{"formula": "monoclinic hafnia", "case": "substitutional bromine impurity at the oxygen site, O site with 3 Hf ligands, mean bond length 2.08 Å, net spin moment 0 μB when the charge is +5 and 1 μB when it is +4", "xc": "DD-r2SCAN", "remark": "it has rearranged away from the named sites; a lower electronic state was found; one charge is never the lowest (negative U); an unsure charge correction; the host also self-traps holes; such values missed their lab check", "vertical photoionization energy (hole release from charge +5) [eV]": 2.83}